Calculated properties

Ba₅Se₃STe (Imm2)
functional: DFT-PBEsol
E_f: -1.98 eV per atom

BaSb₂Al₂O₇ (R32)
functional: DFT-PBEsol
E_f: -2.41 eV per atom

Ba₅S₄Te (I4/m)
functional: LAK
remark: doubtful: it includes the strain energy of another functional's geometry
E_f: -2.32 eV per atom

ScBiTe3 (R3m)
functional: DFT (r2SCAN)
remark: doubtful: it includes the strain energy of another functional's geometry
E_f: -0.83 eV per atom